Calculated properties

crystal & space group & system & functional & remark & result \\
\hline
monoclinic ordered GeSe$_{0.5}$Te$_{0.5}$ & #8 & (010) slab, film thickness 4.0 Å & PBEsol & - & surface energy σ 0.28 J m⁻² \\
YScInN3 & I4mm & C substituting for N (next to 4 In, 1 Sc and 1 Y), 1 in 15 & r2SCAN & - & net spin magnetic moment per cell 1 Bohr magnetons; maximum site-projected spin moment 0.522 Bohr magnetons \\
monoclinic Ti$_{5}$Ni$_{2}$PdSi$_{8}$ & #6 & - & PBEsol & - & cell volume per atom 13.8 Å^3/atom \\
tetragonal TiReFeCo & #99 & - & PET-OMat-S (machine-learned potential) & - & Voigt–Reuss–Hill shear modulus 54.05 GPa; E$_{Hill}$ 147.2 GPa; c$_{11}$ 221.1 GPa; c$_{12}$ 175.2 GPa; c$_{13}$ 153.1 GPa; c$_{33}$ 201.7 GPa \\
orthorhombic ordered Cd$_{0.25}$Mg$_{0.75}$O & #38 & $\mathrm{In_{Cd}}$ defect, 1-in-4 replacement & PET-OMat-S (machine-learned potential) & - & substitution energy E$_{sub}$ -0.18 eV \\
As1 Br1 Cd2(11-20) & P3m1, no. 156 & 8.3 Å film & PBE & doubtful: it includes the strain energy of another functional's geometry & surface energy σ 0.22 J m⁻² \\
HfZrTi2O8 & P2 & Nb substituting for Ti (site 2 of 2), 1 in 4 & PBEsol & - & substitution energy E$_{sub}$ 1.86 eV \\
Cd3ZnS3Se & P3m1 & neutral S vacancy (site 3 of 3), 32-atom cell & HSE06@PBE & - & theoretical largest energy gap near the Fermi level 1.743 eV; theoretical highest occupied to lowest unoccupied eigenvalue gap 1.743 eV \\
cubic Ge$_{7}$C & #215 & - & PBEsol & doubtful: it includes the strain energy of another functional's geometry & ΔE$_{mix}$ vs. Fd-3m C and Fd-3m Ge 328.2 meV atom⁻¹ \\
SnGeTe$_{3}$Se & - & 2D slab & PBE+SOC & doubtful & electron work function 5.13 eV \\
LaGa$_{2}$ & - & film with its surfaces parallel to the (11-20) planes, ca. 8 Å thick, outermost gallium exchanged for silicon & PBE & - & theoretical band gap E$_{g}$ 0.00 eV \\
monoclinic PtNiGeSi & #11 & (010) slab, film thickness 3.6 Å & PBE & - & density of states N(E) averaged over approximately E$_{F}$ ± 0.2 eV 0.366 states/eV per atom \\